First-principles data

orthorhombic Mn3Sn2 (space group No. 62), +1.8% shear strain between [100] and [010] by PBEsol => average nearest-neighbor distance 2.560 Å, shortest center-to-vertex distance in the Sn coordination polyhedron 2.579 Å, longest Sn bond length in the first coordination shell 3.161 Å